DFT results

With ωB97M-V//ωB97X-D3(BJ), we obtain for the gas-phase dissociation AlMe2(OH) → AlMe(OH) + CH3 (remark: not checked against measurements) a bond dissociation energy (BDE) at 0 K of 3.62 eV.

With PBE0-D3(BJ)//ωB97X-D3(BJ), we obtain for the gas-phase dissociation Mn(allyl)2 → Mn(allyl) + allyl (remark: not checked against measurements; a ground state's spin is unsure) a bond dissociation energy (BDE) at 0 K of 2.05 eV.

With ωB97M-V//ωB97X-D3(BJ), we obtain for the gas-phase dissociation MoO2(OMe) → MoO2 + OCH3 (remark: not checked against measurements) a bond dissociation energy (BDE) at 0 K of 4.37 eV.

Calculations on the gas-phase dissociation TiCp2Cl → TiCpCl + Cp with PBE0-D3(BJ)//ωB97X-D3(BJ) (remark: not checked against measurements) yield a bond dissociation energy (BDE) at 0 K of 3.57 eV.

With PBE0-D3(BJ)//ωB97X-D3(BJ), we obtain for the GeH + I channel of gas-phase GeHI dissociation (remark: not checked against measurements) a bond dissociation energy (BDE) at 0 K of 2.88 eV.

With PBE0-D3(BJ)//ωB97X-D3(BJ), we obtain for the gas-phase dissociation GaMe2(SMe) → GaMe2 + SMe (remark: not checked against measurements) a bond dissociation energy (BDE) at 0 K of 3.51 eV.

Calculations on the gas-phase dissociation AlH2(OH2) → AlH2 + H2O with r2SCAN-D4//ωB97X-D3(BJ) (remark: not checked against measurements) yield a bond dissociation energy (BDE) at 0 K of 0.67 eV.

With CCSD(T)//ωB97X-D3(BJ), we obtain for the Sn(OH)$_{2}$ + O channel of gas-phase SnO(OH)$_{2}$ dissociation (remark: not checked against measurements) a bond dissociation energy (BDE) at 0 K of 2.49 eV.

Calculations on the gas-phase dissociation SiH2MeCl → SiHMeCl + H with B2GP-PLYP-D3(BJ)//ωB97X-D3(BJ) (remark: not checked against measurements) yield a bond dissociation energy (BDE) at 0 K of 3.84 eV.

With CCSD(T)//ωB97X-D3(BJ), we obtain for the gas-phase dissociation HfMe(NMe2) → HfMe + NMe2 (remark: not checked against measurements; the spin-orbit correction may lower a closed shell slightly too much) a bond dissociation energy (BDE) at 0 K of 4.10 eV.

Calculations on the gas-phase dissociation SiCl2(NMe2)2 → SiCl2(NMe2) + NMe2 with PBE0-D3(BJ)//ωB97X-D3(BJ) (remark: not checked against measurements) yield a bond dissociation energy (BDE) at 0 K of 3.96 eV.

Calculations on the gas-phase dissociation Hdmap → CH2NMe2 + CH3CHOH (parent molecule: 1-dimethylamino-2-propanol) with ωB97M-V//ωB97X-D3(BJ) (remark: not checked against measurements) yield a bond dissociation energy (BDE) at 0 K of 3.34 eV.

Calculations on the BBr$_{2}$ + H channel of gas-phase BHBr$_{2}$ dissociation with PBE0-D3(BJ)//ωB97X-D3(BJ) (remark: not checked against measurements) yield a bond dissociation energy (BDE) at 0 K of 4.22 eV.

Calculations on the gas-phase dissociation FeOCl → FeO + Cl with B2GP-PLYP-D3(BJ)//ωB97X-D3(BJ) (remark: not checked against measurements; the double hybrid and the other functionals disagree; a ground state's spin is unsure) yield a bond dissociation energy (BDE) at 0 K of 4.65 eV.

With ωB97M-V//ωB97X-D3(BJ), we obtain for the gas-phase dissociation Zr(MeCp)(OMe) → Zr(MeCp) + OCH3 (remark: not checked against measurements; a ground state's spin is unsure) a bond dissociation energy (BDE) at 0 K of 5.18 eV.

With B2GP-PLYP-D3(BJ)//ωB97X-D3(BJ), we obtain for the gas-phase dissociation MeOCH2CH2OMe → CH3OCHCH2OCH3 + H (parent molecule: 1,2-dimethoxyethane) (remark: not checked against measurements) a bond dissociation energy (BDE) at 0 K of 3.91 eV.

Calculations on the gas-phase dissociation SnMe(OH) → Sn(OH) + CH3 with PBE0-D3(BJ)//ωB97X-D3(BJ) (remark: not checked against measurements) yield a bond dissociation energy (BDE) at 0 K of 2.40 eV.

With CCSD(T)//ωB97X-D3(BJ), we obtain for the Te(SiH$_{3}$) + H channel of gas-phase TeH(SiH$_{3}$) dissociation (remark: not checked against measurements) a bond dissociation energy (BDE) at 0 K of 2.72 eV.

With r2SCAN-D4//ωB97X-D3(BJ), we obtain for the RuBr(CO)$_{3}$ + Br channel of gas-phase RuBr$_{2}$(CO)$_{3}$ dissociation (remark: not checked against measurements) a bond dissociation energy (BDE) at 0 K of 2.71 eV.

With B2GP-PLYP-D3(BJ)//ωB97X-D3(BJ), we obtain for the gas-phase dissociation TiCp2Me → TiCp2 + CH3 (remark: not checked against measurements) a bond dissociation energy (BDE) at 0 K of 2.17 eV.

With B2GP-PLYP-D3(BJ)//ωB97X-D3(BJ), we obtain for the gas-phase dissociation GaHMeCl → GaHCl + CH3 (remark: not checked against measurements) a bond dissociation energy (BDE) at 0 K of 3.16 eV.

With r2SCAN-D4//ωB97X-D3(BJ), we obtain for the gas-phase dissociation PH2(NHMe) → PH2 + NHMe (remark: not checked against measurements) a bond dissociation energy (BDE) at 0 K of 2.75 eV.

Calculations on the gas-phase dissociation IrMeF → IrF + CH3 with CCSD(T)//ωB97X-D3(BJ) (remark: not checked against measurements; includes a large, rough spin-orbit shift; a ground state's spin is unsure) yield a bond dissociation energy (BDE) at 0 K of 2.90 eV.

Calculations on the gas-phase dissociation ZnMe(StBu) → Zn(StBu) + CH3 with r2SCAN-D4//ωB97X-D3(BJ) (remark: not checked against measurements) yield a bond dissociation energy (BDE) at 0 K of 2.90 eV.